DFT results

- AlHF2 on Al/Co-terminated CoAl(110): rev-vdW-DF2 closest Al(ads)–Co(surf) contact 2.42 angstrom, shortest Al-Al bond length at the adsorbate/surface interface 2.68 angstrom, closest F(ads)–Al(surf) contact 1.96 angstrom, closest H(ads)–Co(surf) contact 1.53 angstrom, largest Al-F bond length inside the adsorbate 1.79 angstrom, adsorbate Al–H bond length 1.98 angstrom